First-principles data

According to DFT-HSE06, a complex of Zn on the Al site and Si on the Al site in corundum (alumina) (charge +1, spin 1/2, about C1 symmetry, nucleus: Al with 6 O at 1.85 to 1.97 Å, 1.86 Å from the atom with the most spin) has a ²⁷Al quadrupolar coupling constant of 2.96 MHz, an EFG asymmetry (V_xx − V_yy)/V_zz of 0.51, a spin-up minus spin-down electron count in the atom's Voronoi cell of -0.003 electrons, a net s-electron spin within the atom's projector augmented-wave sphere of -0.001 electrons, a net p-electron spin within the atom's projector augmented-wave sphere of -0.001 electrons and a N_d↑ − N_d↓ in the atom's PAW sphere of -0.001 electrons.